DFT results

PBE0-D3(BJ)/SMD//B3LYP-D4 gives the wet-etch step in which aqueous HF2⁻ breaks the Ge-O bond of the SiGe oxide model Ge(OH)3-OSiH3 (plus 3 explicit H2O, etchant conc. 1 M, proceeding associatively) (remark: this method missed its lab check; the change with temperature is unreliable) a log10 of the Eyring rate per bond in s⁻¹ (80 °C, 1 mol/L of etchant) of 5.7.
ωB97M-V/C-PCM//B3LYP-D4 predicts that the aqueous cleavage of the Si-Si bond of SiH2(OH)-SiH2CH3 (a cluster model of carbon-doped silicon) by HF (plus 3 explicit H2O, etchant conc. 1 M, proceeding associatively) (remark: this method missed its lab check; the change with temperature is unreliable) has a log10 of the Eyring rate per bond in s⁻¹ (80 °C, 1 mol/L of etchant) of -5.1.
PBE0-D3(BJ)/SMD//B3LYP-D4 predicts that HF-induced splitting of Zr(OH)2F-OZr(OH)3 (ZrO2 model cluster) at its Zr–O bond under aqueous conditions (pathway with the entering group first bound to the metal, at 1 M etchant with 3 more explicit waters) (remark: this method missed its lab check; the change with temperature is unreliable; another path, with a much lower barrier, may be taken instead; the metal has fewer neighbors than in many solids, so may react far more easily than its film; the metal may hold too few waters; ωB97M-V's barriers on metals are below measured ones; forms with a further bridge, which can be much lower, were left out) has a log10 of the Eyring rate per bond in s⁻¹ (80 °C, 1 mol/L of etchant) of 7.5.
LC-ωPBE-D3(BJ)/SMD//B3LYP-D4 gives aqueous Si-O scission with F⁻ as the etching species (Si(OSiH3)2(OCH3)-OSiH3 cluster for SiO2) (plus 3 explicit H2O, etchant conc. 1 M, proceeding associatively) (remark: this method missed its lab check; the change with temperature is unreliable) a log10 of the Eyring rate per bond in s⁻¹ (80 °C, 1 mol/L of etchant) of -2.5.
r2SCAN-D4/SMD//B3LYP-D4 predicts that the aqueous cleavage of the Si-O bond of Si(CH(CH3)2)(OH)2-OSiH3 (a cluster model of a low-k film or a silane's monolayer) by HF with H3O⁺ (extra explicit H2O: 3, etchant: 1 mol/L, preassociated, mechanism: associative) (remark: this method missed its lab check; the change with temperature is unreliable) has a log10 of the Eyring rate per bond in s⁻¹ (80 °C, 1 mol/L of preassociated etchant) of 1.6.
r2SCAN-D4/SMD//B3LYP-D4 predicts that the aqueous cleavage of the Ti-N bond of Ti(NH2)3-NHTi(NH2)3 (a cluster model of a nitrogen-rich nitride of Ti) by water (+3 explicit H2O, pure H2O, hydrolysis) (remark: this method missed its lab check; the change with temperature is unreliable; the metal has fewer neighbors than in many solids, so may react far more easily than its film; the metal may hold too few waters; ωB97M-V's barriers on metals are below measured ones; forms with a further bridge, which can be much lower, were left out) has a log10 of the Eyring rate per bond in s⁻¹ (80 °C, in pure water) of 8.3 and a log10 of the Eyring rate per bond in s⁻¹ (160 °C, in pure water) of 9.1.
LC-ωPBE-D3(BJ)/SMD//B3LYP-D4 predicts that In-O bond breaking by HF2⁻(aq) in In2O3 modeled as an In(OH)F(H2O)-OIn(OH)2(H2O) cluster (pathway with the entering group first bound to the metal, at 1 M etchant with 3 more explicit waters) (remark: this method missed its lab check; the change with temperature is unreliable; rough, as its top isn't a saddle; the metal has fewer neighbors than in many solids, so may react far more easily than its film; the metal may hold too few waters; ωB97M-V's barriers on metals are below measured ones; forms with a further bridge, which can be much lower, were left out) has a log10 of the Eyring rate per bond in s⁻¹ (80 °C, 1 mol/L of etchant) of 6.6.
ωB97M-V/C-PCM//B3LYP-D4 gives the aqueous cleavage of the Si-Ge bond of SiH2(GeH3)-GeH3 (a cluster model of SiGe) by water (helped by HF) (3 further explicit waters, etchant at 1 mol/L, direct path with no adduct) (remark: this method missed its lab check; the change with temperature is unreliable; ωB97M-V's barriers for Ge and SiGe are far above those from measured etch rates) a log10 of the Eyring rate per bond in s⁻¹ (80 °C, 1 mol/L of etchant) of -8.8.